DFT results

HfS2 (P-3m1) with Nb on 11.1% of the Hf sites (1.7×10²¹ cm⁻³), bulk layered crystal, periodic array of neutral dopants, at the undoped r2SCAN+rVV10 lattice, no spin-orbit coupling; TASK on r²SCAN+rVV10 geometries (remark: not checked against measurements); calculated host bandgap before doping 1.941 eV
4H-SiC (P63mc) with Ti on 6.25% of the C sites (3.0×10²¹ cm⁻³), periodic array of neutral dopants, site beside 4 Si (quasi-cubic), at the undoped r2SCAN lattice, site symmetry m, no spin-orbit coupling; TASK on r²SCAN geometries (remark: not checked against measurements); calculated host bandgap before doping 2.955 eV
heavily Zn-doped 4H-SiC (P6_3mc) with 2.78% substitution on the Si sublattice (1.3×10²¹ cm⁻³), r2SCAN cell dimensions of the dopant-free crystal, periodic neutral dopants, h site 4-fold coordinated by C, local point group 3m, spin-orbit effects excluded; DFT-r2SCAN (remark: not checked against measurements); calculated host bandgap before doping 2.605 eV
I-doped InGaZnO4 (R3m, 6.25% of O sites substituted, 3.1×10²¹ cm⁻³), Ga and Zn separated into different layers, periodic neutral dopants, 1Ga+3Zn neighbor site, undoped r2SCAN lattice parameters, w/o SOC; HSE06 on r²SCAN geometries (remark: not checked against measurements); calculated host bandgap before doping 2.996 eV
2H-MoSe2 (P63/mmc) with 6.25% of the Se atoms replaced by I (2.0×10²¹ cm⁻³), layered crystal in bulk form, neutral dopant superlattice, r2SCAN+rVV10 cell parameters of the undoped host, SOC excluded; HSE06 on r²SCAN+rVV10 geometries (remark: not checked against measurements); calculated host bandgap before doping 1.388 eV